crystal & symmetry & system & functional & mean atomic volume [Å3/atom] \\
\hline
AlTi5 & P-6m2 & at 10 GPa & MACE-MPA-0 (machine-learned potential) & 16.1 \\
AgAu2Mg2Y2Zn & P-4m2 & - & HSEsol & 20.0 \\
PTiW & Pmmn & - & PBEsol & 14.6 \\
InMg2Rh4Ti & P4/mmm & - & rVV10 & 15.7 \\